{"formula": "m-HfO2(001), bare and reconstructed, then with O replaced by 2 Cl at 2.8 per nm²", "case": "recoil ejection of Hf from the surface, one trajectory following a 15.22 eV push of Hf directly away from the surface along its normal, 4 Hf-O and 2 Hf-Cl bonds holding it, 3.39 Å beneath the uppermost atom, 1.06 nm² cell at 0 K", "xc": "r2SCAN molecular dynamics", "remark": "may be off, as the trajectory didn't conserve energy well", "ΔPE at 14.43 fs [eV]": 2.44, "ΔPE at 27.44 fs [eV]": 4.71, "ΔPE at 45.32 fs [eV]": 6.13, "ΔPE at 69.32 fs [eV]": 8.76, "ΔPE at 96.31 fs [eV]": 10.02, "ΔPE at 135.31 fs [eV]": 10.36}
{"formula": "bare α-quartz SiO2(0001), closed by siloxane bridges", "case": "one impact of a neutral 25 eV Ne atom, incident along the normal, aimed at a point 0.1 Å from the highest Si atom, on a line that passes 1.57 Å from O at the top and 1.51 Å from O 0.1 Å below the top, slab at 0 K, depths below the host's highest atom, negative above it", "xc": "r2SCAN molecular dynamics", "remark": "one trajectory, not a mean", "ΔPE at 0.8 fs [eV]": 0.00, "ΔPE at 5 fs [eV]": 0.13, "ΔPE at 9.3 fs [eV]": 1.57, "ΔPE at 14.5 fs [eV]": 11.55, "ΔPE at 17.5 fs [eV]": 18.28, "ΔPE at 27 fs [eV]": 8.67}
{"formula": "clean Al(110) + 4.4 Cl/nm²", "case": "recoil ejection of Cl from the surface, single recoil event of 4.973 eV, outermost Cl knocked outward at 0° to the surface normal, 1 Cl-Al bond to the substrate, 0.90 nm² supercell at 0 K", "xc": "r2SCAN molecular dynamics", "ΔPE at 10.17 fs [eV]": 0.78, "ΔPE at 22.26 fs [eV]": 1.74, "ΔPE at 36.47 fs [eV]": 2.49, "ΔPE at 50.37 fs [eV]": 3.03, "ΔPE at 70.02 fs [eV]": 3.59, "ΔPE at 92.87 fs [eV]": 4.01}
{"formula": "clean Cu(111) + 18.2 Cl/nm²", "case": "recoil ejection of Cl from the surface, 4.337 eV primary knock-on atom Cl in the topmost position, 2 Cl–Cu bonds to the slab, directed along the normal toward vacuum, 0.66 nm² cell, 0 K, one simulation", "xc": "r2SCAN molecular dynamics", "ΔPE at 10.64 fs [eV]": 0.66, "ΔPE at 23.57 fs [eV]": 1.72, "ΔPE at 39.36 fs [eV]": 2.51, "ΔPE at 58.95 fs [eV]": 2.96, "ΔPE at 78.18 fs [eV]": 3.12}
{"formula": "p(2×2)-reconstructed Si(100) slab (initially adsorbate-free, tilted dimers) with HBr added at an areal density of 6.8 nm⁻²", "case": "recoil ejection of SiBr3(SiH) from the surface, 7.341 eV center-of-mass recoil of SiBr3(SiH) along the outward normal, with its Si atom 3.10 Å below the highest atom and 2 Si-Si bonds to the substrate, cell area 1.18 nm², T = 0 K, one trajectory", "xc": "r2SCAN molecular dynamics", "ΔPE at 24.99 fs [eV]": 0.63, "ΔPE at 49.19 fs [eV]": 1.60, "ΔPE at 79.99 fs [eV]": 3.13, "ΔPE at 115.19 fs [eV]": 4.79, "ΔPE at 172.39 fs [eV]": 6.17, "ΔPE at 293.39 fs [eV]": 5.53}
{"formula": "bare (100) face of Si0.5Ge0.5 reconstructed into a p(2×2) pattern of tilted dimers", "case": "one impact of a neutral 50 eV Ar atom, incident along the normal, aimed at a point 0.1 Å from the highest atom, which is Ge, on a line that passes 0.09 Å from Ge at the top and 1.84 Å from Ge 1.7 Å below the top, slab at 0 K, depths below the host's highest atom, negative above it", "xc": "r2SCAN molecular dynamics", "remark": "one trajectory, not a mean", "ΔPE at 0.8 fs [eV]": 0.00, "ΔPE at 5 fs [eV]": 0.13, "ΔPE at 9.2 fs [eV]": 0.92, "ΔPE at 13.5 fs [eV]": 4.49, "ΔPE at 18.2 fs [eV]": 25.26, "ΔPE at 19.3 fs [eV]": 31.35}